DFT results

We ran DFT-PBE on tetragonal NbWO<sub>5</sub> [I4mm] (remark: doubtful: it includes the strain energy of another functional's geometry) and found that its enthalpy of formation is -2.26 eV/atom.
We ran PBE+D3(BJ) on TiPtSe4 [P2/m] and found that its enthalpy of formation is -0.65 eV/atom.
In experiments on B4Si (R-3m), the formation enthalpy is -86.56 kJ/mol (298 K). When rhombohedral B<sub>4</sub>Si [R-3m] is calculated with PET-OMat-S (machine-learned potential), the enthalpy of formation is 0.25 eV/atom.
We ran DFT-r2SCAN on rhombohedral KTiPBr [R3m] (remark: doubtful: it includes the strain energy of another functional's geometry) and found that its enthalpy of formation is -1.11 eV/atom.
When C36 Laves phase TaCo<sub>2</sub> is calculated with DFT-PBEsol, the enthalpy of formation is -0.26 eV/atom.
We ran MACE-MPA-0 (machine-learned potential) on trigonal In<sub>2</sub>GaPAs<sub>2</sub> [P3m1] and found that its enthalpy of formation is -0.26 eV/atom.
We ran DFT-PBE on rhombohedral LuGaAl<sub>2</sub>O<sub>6</sub> [R3] and found that its enthalpy of formation is -2.78 eV/atom.
We ran SevenNet-0+D3(BJ) (machine-learned potential) on monoclinic GaInO3 [C2/m] and found that its enthalpy of formation is -1.83 eV/atom.